DFT results

r2SCAN+rVV10 run on ordered Mg0.5Cd0.5SnAs2 (space group I-4), 119Sn Mössbauer effect finished: mean IS (vs. CaSnO3 or SnO2) = 1.76 mm/s
r2SCAN run on Ba2Ag3InSn4 (space group P-4m2), 119Sn Mössbauer spectrum finished: mean IS (vs. CaSnO3 or SnO2) = 2.11 mm/s
r2SCAN run on Co3Sn7 (space group Im-3m), 119Sn Mössbauer spectrum finished: mean IS (vs. CaSnO3 or SnO2) = 2.06 mm/s
r2SCAN run on RbSn2(PO4)3 (space group R-3), 119Sn Mössbauer effect finished: mean IS (vs. CaSnO3 or SnO2) = -0.29 mm/s
r2SCAN run on Y4GaSn3 (space group Pmm2), 119Sn Mössbauer effect finished: mean IS (vs. CaSnO3 or SnO2) = 1.85 mm/s
r2SCAN run on PrSn2 (space group Cmmm), 119Sn Mössbauer spectrum finished: mean IS (vs. CaSnO3 or SnO2) = 2.24 mm/s
r2SCAN run on Pd4PtSn10 (space group R-3m), 119Sn Mössbauer effect finished: mean IS (vs. CaSnO3 or SnO2) = 2.17 mm/s
r2SCAN run on CoPd2Sn6 (space group P21/c), 119Sn Mössbauer effect finished: mean IS (vs. CaSnO3 or SnO2) = 2.29 mm/s